ZrTiV2S8 [C2/m] | HSE06+D3(BJ) (remark: doubtful: the cell and its end members may not have kept one structure) | ΔE_mix vs. P2/m TiVS4 and P2/m ZrVS4 8.005 meV per atom